DFT results

With LAK on r²SCAN geometries, we obtain for an In atom (bonded to 5 O; to 6 O without the defect; 3.86 Å from the defect) at interstitial H (charge -1; as a hydroxyl; nearest metals Ga at 2.3 Å, Ga at 2.4 Å, Ga at 3.0 Å, Ga at 3.0 Å and Ga at 3.1 Å) in low-density a-InGaZnO₄ (ρ = 5.53 g/cm³) (remark: such values missed their lab check, which had only other elements; a learned potential made the glass; metals trap two of the electrons, and in HSE06 such forms are almost never as stable as charge +1; includes a lasting rearrangement of the glass) a QCC C_Q for In-115 of 261 MHz.